Computed values

| Crystal | Symmetry | System | Theory | out-of-plane strain normal to (0001) [%] |
|---|---|---|---|---|
| In3GaTe2Se2 | P3m1, #156 | +1.6% biaxial strain in the (0001) plane | PBE+D3(BJ) | -1.152 |
| manganese diboride | P6/mmm, #191 | +1.5% biaxial strain in the (0001) plane | DFT-PBEsol | -1.143 |
| BaSrPt10 | P6/mmm | -2% biaxial strain in the (0001) plane | DFT-PBE | 1.545 |
| Y2SSe2 | P-6m2, #187 | +2% biaxial strain in the (0001) plane | DFT-PBEsol | -0.335 |
| YLuAl2O6 | P-3m1 | -1.2% biaxial strain in the (0001) plane | DFT-PBEsol | 1.281 |
| Zn2Ga3AlO8 | R-3m, #166 | +1.5% biaxial strain in the (0001) plane | DFT-PBEsol | -0.972 |
| Zn3S2Se | P3m1, #156 | +3.6% biaxial strain in the (0001) plane | DFT-PBEsol | -2.222 |
| Sn2Si3C4Ge | P3m1, #156 | -1.5% biaxial strain in the (0001) plane | rev-vdW-DF2 | 0.233 |
| SnSSe | P-3m1, #164 | +1% biaxial strain in the (0001) plane | PBE+D3(BJ) | -1.061 |
| CaZn2P2 | P-3m1 | +1% biaxial strain in the (0001) plane | DFT-PBEsol | -0.564 |
| Lu | P63/mmc | +1% biaxial strain in the (0001) plane | DFT (r2SCAN) | -0.385 |
| PtNiTe2 | R3m, #160 | +1.6% biaxial strain in the (0001) plane | DFT-PBEsol | -1.992 |
| scandium | R-3m, #166 | +1% biaxial strain in the (0001) plane | DFT-PBEsol | -0.544 |
| HfTiS4 | P-3m1, #164 | +2% biaxial strain in the (0001) plane | r2SCAN+D3(BJ) | -0.898 |
| wurtzite magnesium telluride | - | -1% biaxial strain in the (0001) plane | DFT-PBE | 0.833 |
| Ga5AlN6 | R3, #146 | -0.8% biaxial strain in the (0001) plane | DFT (r2SCAN) | 0.390 |
| Sn6SiO8 | P63mc | -2.4% biaxial strain in the (0001) plane | DFT-PBEsol | 1.256 |
| Cd2SeTe | P3m1 | +0.75% biaxial strain in the (0001) plane | DFT-PBE | -0.575 |
| VPt2Se4Te2 | P-3m1, #164 | -1% biaxial strain in the (0001) plane | PBE+D3(BJ) | 1.377 |
| 1T-TiSe2 | P-3m1 | +2% biaxial strain in the (0001) plane | PBE+D3(BJ) | -0.943 |
| Pd4GeSi | P-6, #174 | -1.5% biaxial strain in the (0001) plane | DFT (r2SCAN) | 2.447 |
| GeBiSbS4 | R3m, #160 | +1% biaxial strain in the (0001) plane | rev-vdW-DF2 | -1.101 |
| α-gallium oxide | - | -1.6% biaxial strain in the (0001) plane | DFT-PBEsol | 1.239 |
| Ti4C3N | R-3m, #166 | +1.5% biaxial strain in the (0001) plane | DFT-PBE | -0.709 |